## gas-phase oxidative addition of CH3CH2I to Pt(CH3)2 to form Pt(C2H5)(CH3)2I
transition-state theory with Eckart tunneling on r²SCAN-D4//ωB97X-D3(BJ) results
remark: the same calculation in ωB97M-V missed its lab check on rates; overstated, as the saddle lies below the reactants; may be far slower at low pressure; backside and radical paths weren't searched
log10 k_HPL at 100 °C (k in cm³/molecule/s): -10.6
log10 k_HPL at 200 °C (k in cm³/molecule/s): -11.5
log10 k_HPL at 300 °C (k in cm³/molecule/s): -12.1
log10 k_HPL at 400 °C (k in cm³/molecule/s): -12.5

## gas-phase oxygen atom transfer (OAT) reaction of OsO4 with CO forming OsO3 and CO2
transition-state theory with Eckart tunneling on ωB97M-V//ωB97X-D3(BJ) results
remark: this method missed its lab check on rates; spin-contaminated
log10 k_HPL at 100 °C (k in cm³/molecule/s): -36.2
log10 k_HPL at 200 °C (k in cm³/molecule/s): -31.2
log10 k_HPL at 300 °C (k in cm³/molecule/s): -27.8
log10 k_HPL at 400 °C (k in cm³/molecule/s): -25.5

## the gas-phase silylation ZnCl2 + SiH4 → Zn(SiH3)Cl + HCl
transition-state theory with Eckart tunneling on ωB97M-V//ωB97X-D3(BJ) results
remark: not checked against measurements
log10 k_HPL at 100 °C (k in cm³/molecule/s): -34.0
log10 k_HPL at 200 °C (k in cm³/molecule/s): -29.3
log10 k_HPL at 300 °C (k in cm³/molecule/s): -26.1
log10 k_HPL at 400 °C (k in cm³/molecule/s): -23.9

## the gas-phase oxidative addition Ru(Me-amd)2(CO) + HCl → RuH(Me-amd)2Cl(CO), Me-amd: N,N'-dimethylacetamidinate
transition-state theory with Eckart tunneling on PW6B95-D3(BJ)//ωB97X-D3(BJ) results
remark: the same calculation in ωB97M-V missed its lab check on rates; part of the path wasn't followed, so the barrier may be higher; one step's saddle wasn't found in DFT; overstated, as the saddle lies below the reactants; may be far slower at low pressure
log10 k_HPL at 100 °C (k in cm³/molecule/s): -11.4
log10 k_HPL at 200 °C (k in cm³/molecule/s): -11.7
log10 k_HPL at 300 °C (k in cm³/molecule/s): -11.9
log10 k_HPL at 400 °C (k in cm³/molecule/s): -12.0

## the gas-phase insertion RhCl(PF3)2 + SiH2 → Rh(SiH2Cl)(PF3)2
transition-state theory with Eckart tunneling on ωB97M-V//ωB97X-D3(BJ) results
remark: this method missed its lab check on rates; in ωB97M-V at 300 °C it's limited by collisions, so only an upper bound; overstated, as the saddle lies below the reactants; may be far slower at low pressure
log10 k_HPL at 100 °C (k in cm³/molecule/s): -9.4
log10 k_HPL at 200 °C (k in cm³/molecule/s): -9.3
log10 k_HPL at 300 °C (k in cm³/molecule/s): -9.3
log10 k_HPL at 400 °C (k in cm³/molecule/s): -9.2

## gas-phase reaction WF6 + cyclo[OSiH2OSiH2OSiH2OSiH2] → W(OSiH2OSiH2OSiH2OSiH2F)F5, second reactant: a molecular model of a siloxane ring of four Si; surface modeled: silica
transition-state theory with Eckart tunneling on PW6B95-D3(BJ)//ωB97X-D3(BJ) results
remark: not checked against measurements; part of the path wasn't followed, so the barrier may be higher
log10 k_HPL at 100 °C (k in cm³/molecule/s): -25.4
log10 k_HPL at 200 °C (k in cm³/molecule/s): -23.4
log10 k_HPL at 300 °C (k in cm³/molecule/s): -22.0
log10 k_HPL at 400 °C (k in cm³/molecule/s): -21.0

## the gas-phase protolysis RhCl(CO)2 + H2O2 → Rh(OOH)(CO)2 + HCl
transition-state theory with Eckart tunneling on PBE0-D3(BJ)//ωB97X-D3(BJ) results
remark: the same calculation in ωB97M-V missed its lab check on rates
log10 k_HPL at 100 °C (k in cm³/molecule/s): -17.5
log10 k_HPL at 200 °C (k in cm³/molecule/s): -16.9
log10 k_HPL at 300 °C (k in cm³/molecule/s): -16.4
log10 k_HPL at 400 °C (k in cm³/molecule/s): -16.1

## TiCl4 + CH3CH(CH3)OH → Ti(CH3CH(CH3)O)Cl3 + HCl (protonolysis, gas phase)
transition-state theory with Eckart tunneling on CCSD(T)//ωB97X-D3(BJ) results
remark: the same calculation in ωB97M-V missed its lab check on rates; its basis overbinds saddles with such heavy atoms, so the barrier is probably too low
log10 k_HPL at 100 °C (k in cm³/molecule/s): -16.7
log10 k_HPL at 200 °C (k in cm³/molecule/s): -16.3
log10 k_HPL at 300 °C (k in cm³/molecule/s): -16.0
log10 k_HPL at 400 °C (k in cm³/molecule/s): -15.8

## the gas-phase oxidative addition Pt(CH3)2(CO) + HCl → PtH(CH3)2Cl(CO)
transition-state theory with Eckart tunneling on PBE0-D3(BJ)//ωB97X-D3(BJ) results
remark: the same calculation in ωB97M-V missed its lab check on rates; overstated, as the saddle lies below the reactants; may be far slower at low pressure
log10 k_HPL at 100 °C (k in cm³/molecule/s): -12.7
log10 k_HPL at 200 °C (k in cm³/molecule/s): -12.7
log10 k_HPL at 300 °C (k in cm³/molecule/s): -12.8
log10 k_HPL at 400 °C (k in cm³/molecule/s): -12.7

## the gas-phase oxidative addition IrCl(CO)3 + H2O → IrH(OH)Cl(CO)3
transition-state theory with Eckart tunneling on ωB97M-V//ωB97X-D3(BJ) results
remark: this method missed its lab check on rates; may be far slower at low pressure
log10 k_HPL at 100 °C (k in cm³/molecule/s): -38.7
log10 k_HPL at 200 °C (k in cm³/molecule/s): -33.5
log10 k_HPL at 300 °C (k in cm³/molecule/s): -29.9
log10 k_HPL at 400 °C (k in cm³/molecule/s): -27.4

## gas-phase silylation reaction ZrCl4 + SiH2Cl2 → Zr(SiHCl2)Cl3 + HCl
transition-state theory with Eckart tunneling on ωB97M-V//ωB97X-D3(BJ) results
remark: not checked against measurements
log10 k_HPL at 100 °C (k in cm³/molecule/s): -41.3
log10 k_HPL at 200 °C (k in cm³/molecule/s): -35.6
log10 k_HPL at 300 °C (k in cm³/molecule/s): -31.8
log10 k_HPL at 400 °C (k in cm³/molecule/s): -29.1

## gas-phase silylation reaction AlH(CH3)2 + SiHCl3 → Al(SiCl3)(CH3)2 + H2
transition-state theory with Eckart tunneling on ωB97M-V//ωB97X-D3(BJ) results
remark: not checked against measurements
log10 k_HPL at 100 °C (k in cm³/molecule/s): -28.5
log10 k_HPL at 200 °C (k in cm³/molecule/s): -25.6
log10 k_HPL at 300 °C (k in cm³/molecule/s): -23.7
log10 k_HPL at 400 °C (k in cm³/molecule/s): -22.4

## gas-phase silylation reaction NbCl5 + SiH4 → Nb(SiH3)Cl4 + HCl
transition-state theory with Eckart tunneling on CCSD(T)//ωB97X-D3(BJ) results
remark: not checked against measurements; its basis overbinds saddles with such heavy atoms, so the barrier is probably too low
log10 k_HPL at 100 °C (k in cm³/molecule/s): -30.7
log10 k_HPL at 200 °C (k in cm³/molecule/s): -26.8
log10 k_HPL at 300 °C (k in cm³/molecule/s): -24.3
log10 k_HPL at 400 °C (k in cm³/molecule/s): -22.5

## the gas-phase oxidative addition W(CO)5 + SiH2Cl2 → WH(SiHCl2)(CO)5
transition-state theory with Eckart tunneling on PW6B95-D3(BJ)//ωB97X-D3(BJ) results
remark: the same calculation in ωB97M-V missed its lab check on rates; overstated, as the saddle lies below the reactants; may be far slower at low pressure
log10 k_HPL at 100 °C (k in cm³/molecule/s): -11.2
log10 k_HPL at 200 °C (k in cm³/molecule/s): -12.0
log10 k_HPL at 300 °C (k in cm³/molecule/s): -12.5
log10 k_HPL at 400 °C (k in cm³/molecule/s): -12.8

## gas-phase silylation reaction MoOCl3 + Si2H6 → MoO(SiH3)Cl2 + SiH3Cl
transition-state theory with Eckart tunneling on CCSD(T)//ωB97X-D3(BJ) results
remark: not checked against measurements; its basis overbinds saddles with such heavy atoms, so the barrier is probably too low
log10 k_HPL at 100 °C (k in cm³/molecule/s): -28.5
log10 k_HPL at 200 °C (k in cm³/molecule/s): -25.7
log10 k_HPL at 300 °C (k in cm³/molecule/s): -23.9
log10 k_HPL at 400 °C (k in cm³/molecule/s): -22.5

## gas-phase ligand-exchange reaction HfI4 + Si2H6 → HfHI3 + SiH3SiH2I
transition-state theory with Eckart tunneling on CCSD(T)//ωB97X-D3(BJ) results
remark: not checked against measurements; its basis overbinds saddles with such heavy atoms, so the barrier is probably too low
log10 k_HPL at 100 °C (k in cm³/molecule/s): -27.9
log10 k_HPL at 200 °C (k in cm³/molecule/s): -25.1
log10 k_HPL at 300 °C (k in cm³/molecule/s): -23.2
log10 k_HPL at 400 °C (k in cm³/molecule/s): -21.9

## vapor-phase conversion of HfCl4 and SiH3 into HfCl3 and SiH3Cl by an abstraction mechanism
transition-state theory with Eckart tunneling on PBE0-D3(BJ)//ωB97X-D3(BJ) results
remark: not checked against measurements; strong spin-orbit coupling is left out
log10 k_HPL at 100 °C (k in cm³/molecule/s): -17.6
log10 k_HPL at 200 °C (k in cm³/molecule/s): -16.6
log10 k_HPL at 300 °C (k in cm³/molecule/s): -16.0
log10 k_HPL at 400 °C (k in cm³/molecule/s): -15.5

## gas-phase ligand exchange Ir(EtCp)(chd) + AlH3 → IrH(chd) + AlH2(EtCp), chd: 1,3-cyclohexadiene
transition-state theory with Eckart tunneling on ωB97M-V//ωB97X-D3(BJ) results
remark: not checked against measurements; in ωB97M-V at 300 °C it's limited by the products' separation, so only an upper bound
log10 k_HPL at 100 °C (k in cm³/molecule/s): -29.9
log10 k_HPL at 200 °C (k in cm³/molecule/s): -24.9
log10 k_HPL at 300 °C (k in cm³/molecule/s): -21.7
log10 k_HPL at 400 °C (k in cm³/molecule/s): -19.4

## gas-phase abstraction Ru(CH2CHCHCH2)(PhEt) + OH → Ru(cyclo[C(CHCH3)CHCHCHCHCH])(CH2CHCHCH2) + H2O, PhEt: ethylbenzene
transition-state theory with Eckart tunneling on ωB97M-V//ωB97X-D3(BJ) results
remark: not checked against measurements; in ωB97M-V at 300 °C it's limited by collisions, so only an upper bound; overstated, as the saddle lies below the reactants
log10 k_HPL at 100 °C (k in cm³/molecule/s): -9.3
log10 k_HPL at 200 °C (k in cm³/molecule/s): -9.2
log10 k_HPL at 300 °C (k in cm³/molecule/s): -9.3
log10 k_HPL at 400 °C (k in cm³/molecule/s): -9.6

## the gas-phase reaction MoOCl4 + Si(NH2)(OSiH3)3 → Mo(OSi(OSiH3)3)(NH2)Cl4, second reactant: a molecular model of an amino group on oxide; surface modeled: silicon oxynitride
transition-state theory with Eckart tunneling on PW6B95-D3(BJ)//ωB97X-D3(BJ) (ωB97X-V for some structures) results
remark: not checked against measurements
log10 k_HPL at 100 °C (k in cm³/molecule/s): -27.2
log10 k_HPL at 200 °C (k in cm³/molecule/s): -25.2
log10 k_HPL at 300 °C (k in cm³/molecule/s): -23.8
log10 k_HPL at 400 °C (k in cm³/molecule/s): -22.8

## gas-phase ligand-exchange reaction MoO2Br2 + Zn(C2H5)2 → MoO2(C2H5)Br + Zn(C2H5)Br
transition-state theory with Eckart tunneling on r²SCAN-D4//ωB97X-D3(BJ) results
remark: not checked against measurements
log10 k_HPL at 100 °C (k in cm³/molecule/s): -16.2
log10 k_HPL at 200 °C (k in cm³/molecule/s): -16.2
log10 k_HPL at 300 °C (k in cm³/molecule/s): -16.2
log10 k_HPL at 400 °C (k in cm³/molecule/s): -16.1

## gas-phase oxidative addition of H2O to Ru(C6H6) to form RuH(C6H6)(OH)
transition-state theory with Eckart tunneling on PBE0-D3(BJ)//ωB97X-D3(BJ) (ωB97X-V for some structures) results
remark: the same calculation in ωB97M-V missed its lab check on rates; needs a change of spin, so may be far slower; may be far slower at low pressure
log10 k_HPL (singlet pathway, T = 100 °C, k in cm³/molecule/s): -16.7
log10 k_HPL (singlet pathway, T = 200 °C, k in cm³/molecule/s): -16.0
log10 k_HPL (singlet pathway, T = 300 °C, k in cm³/molecule/s): -15.4
log10 k_HPL (singlet pathway, T = 400 °C, k in cm³/molecule/s): -15.0

## gas-phase reaction SiCl(CH3)3 + Si(OH)(NH2)3 → Si(CH3)3(OSi(NH2)3) + HCl, second reactant: a molecular model of a silanol on nitride; surface modeled: silicon nitride
transition-state theory with Eckart tunneling on PBE0-D3(BJ)//ωB97X-D3(BJ) results
remark: not checked against measurements
log10 k_HPL at 100 °C (k in cm³/molecule/s): -28.7
log10 k_HPL at 200 °C (k in cm³/molecule/s): -26.0
log10 k_HPL at 300 °C (k in cm³/molecule/s): -24.2
log10 k_HPL at 400 °C (k in cm³/molecule/s): -23.0

## gas-phase oxidative addition Rh(C2H4)(acac) + Si2H6 → Rh(C2H4)(SiH3)2(acac), acac: acetylacetonate
transition-state theory with Eckart tunneling on PW6B95-D3(BJ)//ωB97X-D3(BJ) results
remark: the same calculation in ωB97M-V missed its lab check on rates; in ωB97M-V at 300 °C it's limited by collisions, so only an upper bound; overstated, as the saddle lies below the reactants; may be far slower at low pressure
log10 k_HPL at 100 °C (k in cm³/molecule/s): -9.5
log10 k_HPL at 200 °C (k in cm³/molecule/s): -9.4
log10 k_HPL at 300 °C (k in cm³/molecule/s): -9.4
log10 k_HPL at 400 °C (k in cm³/molecule/s): -9.4